Ti substituting for Ni at the (110) twin boundary in MnP-type NiSi, substituting for Ni 2.9 Å from the boundary plane, one solute atom per 0.68 nm²
functional: r2SCAN meta-GGA
remark: not checked against measurements
segregation energy relative to a substitutional site in bulk NiSi (negative = favorable segregation): -0.44 eV